r2SCAN+rVV10 gives a free-standing (110) film of 8 cation layers cut from polar orthorhombic (Pca21) ZrO2 (polar axis c, with 2 H2O taken up on each face per 37 Å² cell) (remark: not checked against measurements; sensitive to the arrangement of H) a magnitude of the vacuum potential step across the slab of 0.01 eV and an ionization potential change ΔI compared with the bare slab (bulk valence band top to vacuum level, both faces averaged) of 0.56 eV.
r2SCAN+rVV10 predicts that a free-standing slab model of the anatase (I41/amd) TiO2 (001) surface containing 6 cation layers (2×2 cell, with 3 NH3 taken up on each face per 57 Å² cell) (remark: not checked against measurements; sensitive to the arrangement of H) has a magnitude of the vacuum potential step across the slab of 0.57 eV and an ionization potential change ΔI compared with the bare slab (bulk valence band top to vacuum level, both faces averaged) of -1.92 eV.
r2SCAN on r2SCAN+rVV10 geometries predicts that a free-standing (110) film of 8 cation layers cut from polar orthorhombic (Pca21) HfO2 (polar axis c, with 1 HF taken up on each face per 36 Å² cell) (remark: not checked against measurements; sensitive to the arrangement of H) has a magnitude of the vacuum potential step across the slab of 0.00 eV.
LDA on r2SCAN+rVV10 geometries predicts that a free-standing (-101) film of 8 cation layers cut from monoclinic (P21/c) Hf0.5Zr0.5O2 (Hf and Zr in alternate planes, with 3 HCl taken up on each face per 35 Å² cell) (remark: not checked against measurements; sensitive to the arrangement of H) has a magnitude of the vacuum potential step across the slab of 0.01 eV.